Computed values

We ran RPBE//rev-vdW-DF2 on the reaction Cu(cod)* → Cu* + cod* on Al/Cu-terminated η2-CuAl(001) (axes b < c < a) (cod: 1,5-cyclooctadiene) and found that its forward barrier E$_{a}$,fwd, referenced to the adsorbed reactant is 0.56 eV.
We ran HISS on a nitrogen dangling bond with three Ga neighbours plus an added F atom, near the interface of SiO$_{2}$ grown on the polar faces of GaN (1.1 Å into the GaN from interface 2, the N face, (000-1), of GaN against SiO2) (remark: one site in one model; the site was built around H, so may be tight; a lower structure may be missing; not checked against measurements) and found that its passivation energy ΔE$_{pass}$ w.r.t. molecular F$_{2}$ at E$_{F}$ − E$_{VBM}$ = E$_{g}$/2 in GaN (< 0 if exothermic) is -1.23 eV and its reaction energy of passivation by HF with 1/2 H$_{2}$ released (negative if exothermic), E$_{F}$ at mid-gap of GaN is 1.81 eV.
We ran r²SCAN+rVV10 on the reaction O-H* + SnI4 → O-SnI3* + HI (first ligand exchange) on hydroxylated m-HfO$_{2}$($\bar{1}$11) (2.3 terminal OH nm⁻², 2.3 bridging OH nm⁻²) (1.31 nm² cell) and found that its vacuum-aligned highest occupied eigenvalue of the initial slab is -7.02 eV, its vacuum-referenced LUMO level of the slab prior to the reaction is -2.18 eV, its energy of the slab's highest occupied state with respect to vacuum after reaction and desorption of any gaseous byproduct is -6.75 eV and its slab LUMO energy relative to vacuum after the reaction step (any gaseous product removed) is -4.04 eV.
We ran rev-vdW-DF2 on the band of the O-H stretch of OH bonded to Hf and Si (one mode per cell) at the reacting site after the step O-H* + HfCp(NMe2)3 → O-Hf(NMe2)3* + CpH on hydroxylated α-cristobalite SiO$_{2}$(101) (single silanols, 4.9 OH/nm²) (1.6 nm² cell) (remark: such values missed their lab check in r2SCAN+rVV10; the product may have lower forms) and found that its harmonic frequency ω is 3583 cm-1.
We ran DFT-HSE06 on oxygen interstitial near the heterointerface of an amorphous HfO$_{2}$ film on amorphous InGaZn$_{4}$O$_{7}$ (4.0 Å into the amorphous InGaZn4O7 from interface 2, bonded to 1 O at charge +2, bonded to 4 Zn at charge -2) (remark: one site in one model) and found that its total spin magnetic moment (q = 0) is 0.00 μ_B, its nearest-neighbour distance of the O atom (O–O), q = 0 is 1.472 Å and its intrinsic atomic orbital (IAO) partial charge of O in charge state 0 is -0.75 e.
We ran r²SCAN-D4//ωB97X-D3(BJ) on the gas-phase dissociative ionization e⁻ + LaCl3(NMe3) → LaCl2(NMe3) + Cl⁺ + 2 e⁻ (remark: not checked against measurements) and found that its thermochemical threshold E$_{th}$(0 K) is 18.62 eV.
We ran DFT-r2SCAN on a vacancy of P next to interstitial H in zinc-blende InP in F-43m (charge 0, C2v symmetry, atom: the defect's H, with 2 In as neighbours) (remark: the cell may be too small; may depend on the cell's size and k-points) and found that its In-H-In angle is 162 degrees.
When Ti substituting for Ru at the coincidence interface of RuAl(110) with Ta-terminated WC-type TaN(0001) (one solute atom per 1.51 nm², matched at 6:10 surface cells, rotated by 24.7°, TaN strained by 1.6% and -0.5%) is calculated with RPBE (remark: the same calculation in r2SCAN missed its lab check; an idealized interface, with no sites tried inside the TaN; the conductor would break within itself first), the change in Griffith work of interfacial separation per solute atom (Rice-Wang, negative if embrittling), solute on the RuAl fracture surface is -0.88 eV.
We ran DFT-r2SCAN on a C$_{\mathrm{N}}$ center in aluminium nitride (charge +4, Cs symmetry, atom: the defect's C, with 1 N and 2 Al as neighbours) and found that its Einstein wavenumber ν̃_E in the stiffest direction with the remaining atoms held fixed is 1076 cm-1, its Einstein-oscillator wavenumber ν̃_E for one atom vibrating along its second-stiffest axis in an otherwise rigid lattice is 463 cm-1 and its Einstein wavenumber along the softest principal axis (all other atoms fixed) is 307 cm-1.
When the Σ3 (112)[1$\bar{1}$0] symmetric tilt CSL boundary in CsCl-type NiAl with Ni substituted by W (one solute atom per 0.80 nm²) is calculated with DFT-r2SCAN (remark: not checked against measurements), the minimum segregation energy over all sites, relative to a substitutional site in bulk NiAl (negative if bound) is -0.47 eV.
We ran PBEsol + harmonic transition-state theory on rescaled r²SCAN geometries and vibrations on boron interstitial migration in hafnium metal in P6$_{3}$/mmc (in the fastest direction, within the (001) plane) (remark: the same calculation in r2SCAN missed its lab check on diffusivities) and found that its log10 diffusivity (m²/s, T = 100 °C) is -31.3, its log10 diffusivity (m²/s, T = 400 °C) is -19.8, its log10 diffusivity (m²/s, T = 800 °C) is -14.5, its effective activation energy of diffusivity, −k$_{B}$ d(ln D)/d(1/T), at 400 °C is 1.91 eV and its log₁₀ of the diffusivity prefactor in m²/s at 400 °C is -5.6.
When Os on In's site in bixbyite In2O3 in Ia-3 (on the In site with 6 O neighbours at a mean 2.18 Å, net spin 2 μB at charge +3 and 3 μB at charge +2, in a metastable form at charge +3) is calculated with DFT-r2SCAN (remark: one charge would lose its carrier to a band; the host itself traps this carrier about as well; this method missed its lab check), the ε(3+/2+) − E$_{v}$ is -0.10 eV and the E$_{c}$ − ε(3+/2+) is 1.77 eV.
We ran DFT-r2SCAN on In-doped wurtzite CdS (P6₃mc) with In on 1.39% of the Cd sites (2.8×10²⁰ cm⁻³) (periodic array of neutral dopants, at the undoped r2SCAN+rVV10 lattice, no spin-orbit coupling) (remark: the same calculation in HSE06 missed its lab check) and found that its Fermi level position above the VBM is 2.285 eV, its optical band gap widening is 0.716 eV, its electron optical effective mass is 0.313 m_e and its intraband plasma frequency is 1.11 eV.
We ran DFT-r2SCAN on the (Ga$_{\mathrm{As}}$ + O$_{\mathrm{As}}$) complex in gallium monoarsenide (charge -1, Cs symmetry, local vibrational mode: the 2nd highest of 2 found about its light atoms) and found that its harmonic frequency ω is 384 cm-1, its harmonic wavenumber for a supercell of 64 lattice sites with single-k-point sampling is 390 cm-1 and its harmonic frequency ω with the defect oxygen atom labeled as ¹⁸O instead of ¹⁶O is 364 cm-1.
When a bilayer of H-WSTe (S-W-Te from the bottom) in AbA BaB stacking (sites lettered from the bottom, anions in capitals) is calculated with HSE06 on r²SCAN+rVV10 geometries (remark: not checked against measurements), the valence band maximum at the Γ point with respect to the top-surface vacuum level is -3.210 eV, the fraction of the VBM state localized on layer 1 from the bottom is 98 %, the fraction of the VBM state localized on layer 2 from the bottom is 2 %, the CBM energy at the K point referenced to the top-surface vacuum level is -2.908 eV, the layer-projected weight of the conduction band minimum (CBM) on layer 1 from the bottom is 0.00 % and the layer-projected weight of the conduction band minimum (CBM) on layer 2 from the bottom is 100 %.
When a regular Al-O bond near the interface of Al2SiO5 on GaN(0001) (1.4 Å into the amorphous Al2SiO5 from interface 1, the Ga face, (0001), of GaN against Al2SiO5, total charge 0, reaction: among the atoms of Al-O + HF, a step that breaks O-H, O-Al, O-Al, Al-F, Al-O and Al-F and forms O-H, Al-O, Al-F and Al-O) is calculated with r²SCAN+rVV10 + transition-state theory with a kT/h prefactor (remark: one path at one site in one model; a more direct path may be much lower; an end point may not be fully relaxed; more than one step, with one saddle converged; not checked against measurements), the log10 k$_{f}$ (k$_{f}$ in s⁻¹, ZPE-corrected) at 125 °C is 2.0 and the log10 k$_{f}$ (k$_{f}$ in s⁻¹, ZPE-corrected) at 400 °C is 6.7.
When the gas-phase reaction Bi(CF3)3 → Bi(CF3)2 + CF3 is calculated with a collision-limit estimate on CCSD(T)//PBE0-D3(BJ) (remark: not checked against measurements), the log₁₀ of the upper-bound high-pressure-limit rate coefficient in s⁻¹ at 200 °C is -1.9 and the log₁₀ of the upper-bound high-pressure-limit rate coefficient in s⁻¹ at 300 °C is 1.9.
When the reaction cyclo[C(CCH2)CCHCHCH]* → cyclo[CCCHCHCH]* + CH2C* on Co/Si-terminated CoSi2(110) is calculated with harmonic transition-state theory on rev-vdW-DF2 (remark: this method missed its lab check on barriers; the barrier may be too low, as DFT didn't follow the whole path), the lg(k$_{fwd}$/s⁻¹) at 200 °C is -5.1, the lg(k$_{fwd}$/s⁻¹) at 300 °C is -1.8 and the lg(k$_{fwd}$/s⁻¹) at 400 °C is 0.5.
We ran binary-encounter-Bethe (BEB) theory on G0W0 levels//ωB97X-D3(BJ) on gaseous BBr3(OMe2) (name: tribromo(dimethyl ether)boron) (remark: not checked against measurements) and found that its electron collisional ionisation rate coefficient in a Maxwellian plasma with kT_e = 2 eV is 8.3e-16 m³/s, its electron collisional ionisation rate coefficient in a Maxwellian plasma with kT_e = 3 eV is 6.3e-15 m³/s, its electron collisional ionisation rate coefficient in a Maxwellian plasma with kT_e = 5 eV is 3.8e-14 m³/s and its electron collisional ionisation rate coefficient in a Maxwellian plasma with kT_e = 10 eV is 1.8e-13 m³/s.
When an O atom (neighbours Ga at 1.87 Å (which has 4 O), Ga at 1.87 Å (4 O), Ga at 2.27 Å (5 O); 2.55 Å from the defect) at an O vacancy holding one H (charge 0; as H on metal; the missing O was bonded to 3 Ga; nearest metals Ga at 2.1 Å, Ga at 2.3 Å, Ga at 2.5 Å, Ga at 3.2 Å and In at 3.4 Å) in amorphous In-Ga mixed oxide with a molar In-to-Ga ratio of 1:5 is calculated with HSE06 on r²SCAN geometries (remark: a learned potential made the glass; this form is never the stable one in HSE06), the s-like net spin within the atom's PAW radius is 0.009 electrons and the p component of the local spin magnetization in the PAW sphere is 0.058 electrons.
We ran optB88-vdW//rev-vdW-DF2 on CH$_{3}$ on Co/Si-terminated CoSi(100) with 3.2 Me-amd nm⁻² preadsorbed (1.56 nm² cell, Me-amd: N,N'-dimethylacetamidinate) (remark: the same calculation in rev-vdW-DF2 missed its lab check on clean surfaces; the layer has a lower arrangement that the search missed; the clean surface's cell may differ in width) and found that its change in adsorption energy relative to the clean surface (positive = weaker binding) is 0.21 eV.
When an O atom (bonded to 1 In, 1 Ga and 2 Zn; 3.13 Å from the defect) at an O vacancy holding one H (charge -1; as H on metal; the missing O was bonded to 3 In; nearest metals In at 1.7 Å, In at 1.8 Å, In at 2.2 Å, Zn at 3.1 Å and In at 3.2 Å) in non-crystalline InGaZnO$_{4}$ is calculated with HSE06 on r²SCAN geometries (remark: such values missed their lab check; a learned potential made the glass; it may ionize in a larger cell; metals trap two of the electrons, and in HSE06 such forms are almost never as stable as charge +1), the ¹⁷O NMR quadrupolar coupling parameter C_Q is -2.35 MHz.
We ran r²SCAN+rVV10 on a shorted capacitor of wurtzite Al0.67Sc0.33N (0001) between Ti-ended TiN(111) electrodes (8 cation planes thick, ordered alloy with zigzag chains of the rarer cation, rock-salt TiN strained to fit the film, single domain, with 1/3 F added for each outermost cation at its top interface, polarized away from the top interface, planes counted from the interface that the polarization points away from) (remark: not checked against measurements; the electrode is strained by up to 5.6%; an interface reacted) and found that its out-of-plane polar off-centering of cations relative to anions in cation plane 7 is 0.53 Å and its out-of-plane polar off-centering of cations relative to anions in cation plane 8 is 0.57 Å.
When near-interfacial nitrogen vacancy in the Si$_{3}$N$_{4}$/GaN(1$\bar{1}$00) system (1.3 Å into the amorphous Si3N4 from interface 2, at a site bonded to 3 Si) is calculated with HISS (remark: one site in one model; shallow levels aren't counted; the defect moves or rebonds away from this site), the most stable defect charge state with the Fermi energy at the valence-band maximum of GaN is 3 e and the stable charge q at the GaN conduction-band edge Fermi level position is 1 e.
When an O atom (of a hydroxyl; neighbours In at 2.20 Å (which has 5 O), Zn at 2.26 Å (5 O), In at 2.40 Å (6 O); H at 1.005 Å; 1.0 Å from the defect) at interstitial H (charge +1; as a hydroxyl; nearest metals In at 2.5 Å, In at 2.6 Å, Ga at 2.6 Å, Zn at 2.7 Å and In at 2.7 Å) in amorphous In-Ga-Zn oxide (In:Ga:Zn = 2:1:3) (1 eV broadening, energy scale calibrated to ZnO's measured peak) is calculated with r²SCAN with a full core hole (remark: such values missed their lab check; a learned potential made the glass), the E$_{onset}$ (O K-edge, σ = 0.25 Mb) is 532.90 eV, the E$_{centroid}$ (O K-edge XAS, 528–548 eV) is 539.07 eV, the energy position of peak 1 of 2 in the O K-edge X-ray absorption near-edge structure is 534.2 eV and the E$_{peak}$ (O K-edge XAS, 2nd of 2 peaks) is 538.8 eV.
When the (Be$_{\mathrm{Ga}}$ + Ca$_{\mathrm{Ga}}$) complex in gallium mononitride (charge -1, spin 1/2, about C1 symmetry, nucleus: Ga with 4 N at 1.94 to 1.96 Å, 3.25 Å from the atom with the most spin) is calculated with DFT-HSE06 (remark: the isotropic part lacks core polarization), the isotropic hf interaction constant a of ⁶⁹Ga is -12.2 MHz and the b(⁶⁹Ga) (axial hf term, A∥ = a + 2b) is 0.68 MHz.
We ran DFT-r2SCAN on the recoil ejection of MoCl from the surface of single-layer MoS$_{2}$ in which S has been replaced by Cl at a density of 2.9 per square nanometre (kick along the outward normal to the group MoCl as a whole with ligands that it shared with its neighbours, which has 4 Mo-S, 1 Mo-Cl and 2 Cl-Mo bonds to the surface and whose Mo lies 1.90 Å below the highest atom, 1.40 nm² cell at 0 K) and found that its mean Mo-S bond length between it and the substrate before the kick is 2.38 Å, its molybdenum–chlorine bond length to the surface before the kick is 2.63 Å, its mean Cl-Mo bond length between it and the substrate before the kick is 2.54 Å, its intragroup Mo-Cl bond length before the kick is 2.60 Å, its net Bader (AIM) charge on the group in the pre-recoil state is 0.57 e and its q(Mo) of the kicked atom (Bader partitioning, before recoil) is 1.08 e.
When W(110), with half a layer of O in threefold hollows (2×1), after adsorbing 7.1 Cl per nm² (1.13 nm² cell) is calculated with r²SCAN+rVV10 (remark: a rebuilt layer, which a real surface needn't reach; from a provisional projection), the ⟨ICOHP⟩ before modification (intact back bonds to O and W, surface W receiving 1 added Cl) is -2.60 eV and the average ICOHP of intact back bonds to O and W after modification, for surface W bonded to 1 added Cl is -2.40 eV.
We ran binary-encounter-Bethe (BEB) theory on G0W0 levels//ωB97X-D3(BJ) on gaseous Co(EtCp)2 (name: bis(ethylcyclopentadienyl)cobalt) (remark: not checked against measurements) and found that its maximum total electron-impact ionization cross section is 40.6 Å² and its electron energy E$_{max}$ at peak ionization cross section is 76 eV.
When the (Al$_{\mathrm{Zr}}$ + H$_{\mathrm{i}}$) complex in ordered Hf$_{0.5}$Zr$_{0.5}$O$_{2}$ in Pc (polar orthorhombic phase, Hf and Zr in alternate (001) planes, charge -1, spin 1/2, about C1 symmetry, nucleus: Hf with 7 O at 2.06 to 2.24 Å, 3.45 Å from the atom with the most spin) is calculated with DFT-HSE06 (remark: hardly checked against measurements for such a metal; this charge is never the stable one; the isotropic part lacks core polarization), the ¹⁷⁷Hf A-tensor eigenvalue of smallest magnitude is 27.5 MHz, the hafnium-177 hyperfine interaction tensor eigenvalue with the middle absolute value is 29.5 MHz and the largest-magnitude principal value of the ¹⁷⁷Hf hyperfine tensor is 29.9 MHz.
We ran harmonic transition-state theory on optB88-vdW//rev-vdW-DF2 on the reaction (CH3)2NNH2* → CH3N(CH2)NH2* + H* on Rh(111) precovered with 1.9 (Cp) per nm² (1.57 nm² cell) (remark: the same calculation in rev-vdW-DF2 missed its lab check on clean surfaces' barriers; may be too fast, as any rise to the separated fragments isn't counted) and found that its lg(k$_{fwd}$/s⁻¹) at 200 °C is 5.1, its lg(k$_{fwd}$/s⁻¹) at 300 °C is 6.4 and its lg(k$_{fwd}$/s⁻¹) at 400 °C is 7.4.
When CdTe:P (F-43m, N_P = 2.3×10²⁰ cm⁻³, 1.56% of Te sites) (periodic array of neutral dopants, at the undoped r2SCAN+rVV10 lattice, no spin-orbit coupling) is calculated with DFT-r2SCAN (remark: not checked against measurements), the folding-corrected band slope dE/dk at the Fermi surface relative to the undoped band's is 0.96, the spectral weight of the unfolded band at the Fermi surface is 94 %, the site-projected band weight on P (Fermi surface) is 3.3 % and the Fermi-surface band character from the original atom on the dopant site, before substitution is 1.3 %.